Computed values

[r²SCAN] molybdenum disilicide (space group I4/mmm, tetragonal) (remark: not checked against measurements; may not be converged with the cell's size): Schottky defect formation energy per formula unit, non-interacting defects = 7.18 eV, energy to form two complementary antisites, unbound and far apart = 9.33 eV, molybdenum vacancy-interstitial pair formation energy, defects far apart = 12.50 eV, silicon vacancy-interstitial pair formation energy, defects far apart = 7.46 eV